rhombohedral CoFeO4Sc (R3m) | r2SCAN+U | gain of a spin spiral over the lowest collinear order 6.1 meV per magnetic atom | twist of the spin spiral 347 ° per nm | period of the spin spiral 10 Å | angle from collinear of the spiral's nearest spins that turn 57 °
monoclinic AsGaMn2Ni2 (P2_1/m) | r2SCAN | gain of a spin spiral over the lowest collinear order 0.0 meV per magnetic atom | twist of the spin spiral 0 ° per nm | angle from collinear of the spiral's nearest spins that turn 0.00 °
orthorhombic AsCaFeO5 (P2_12_12_1) | r2SCAN+U | gain of a spin spiral over the lowest collinear order 0.0 meV per magnetic atom | share of a twist's cost that competing couplings take away 5 % | angle from collinear of the spiral's nearest spins that turn 0.00 ° | twist of the spin spiral 0 ° per nm
tetragonal Mg8O9V (I4/mmm) | r2SCAN | gain of a spin spiral over the lowest collinear order 0.0 meV per magnetic atom | share of a twist's cost that competing couplings take away 100 % | angle from collinear of the spiral's nearest spins that turn 0.00 ° | twist of the spin spiral 0 ° per nm
monoclinic Ba10Ir3O20 (C2) | PBEsol | gain of a spin spiral over the lowest collinear order 4.5 meV per magnetic atom
Rb6Cu4Pd5S12 (C2/m) | r2SCAN+rVV10 | gain of a spin spiral over the lowest collinear order 0.0 meV per magnetic atom | twist of the spin spiral 0 ° per nm | angle from collinear of the spiral's nearest spins that turn 0.00 ° | share of a twist's cost that competing couplings take away 15 %
trigonal MnO2Zn (P3m1) | r2SCAN+U | gain of a spin spiral over the lowest collinear order 5.1 meV per magnetic atom | angle from collinear of the spiral's nearest spins that turn 69 °
hexagonal BMn6Si2 (P-62m) | r2SCAN | gain of a spin spiral over the lowest collinear order 20.9 meV per magnetic atom